[r2SCAN] Y2In3GaN6 (#8): ⟨d⟩ from the Ga site to its 6 NNs = 2.485 Å
[PBEsol] YGa2InN4 (#10): ⟨d⟩ from the Ga site to its 6 NNs = 2.178 Å
[PBEsol] ordered Sc0.5Ga0.5N (#12): ⟨d⟩ from the Ga site to its 6 NNs = 2.155 Å
[PBEsol] ordered Ga0.5In0.5N (#8): ⟨d⟩ from the Ga site to its 6 NNs = 2.184 Å
[PBE] ScCu2GaO4 (#10): ⟨d⟩ from the Ga site to its 6 NNs = 2.043 Å
[PBEsol] Y2ScGaN4 (P2/m): ⟨d⟩ from the Ga site to its 6 NNs = 2.271 Å
[PBE] strontium gallium tantalate (#12): ⟨d⟩ from the Ga site to its 6 NNs = 2.012 Å